Computed values

Crystal & Symmetry & Method & Result \\
\hline
Ta-W-Mo compound TaW5Mo6 & Immm, #71 & DFT-r2SCAN & bulk resistivity times mean free path along the axis where the product is largest 10.3 ×10⁻¹⁶ Ω m² \\
ZrTaCu2Ge4 (zirconium tantalum copper germanide) & P4mm, #99 & DFT-r2SCAN & number of electrons in occupied 4s states per Ge atom 1.4; mean energy of the filled germanium 4s states measured from the Fermi level -9.23 eV; number of electrons in occupied 4p states per Ge atom 2.9; mean energy of the filled germanium 4p states measured from the Fermi level -3.78 eV \\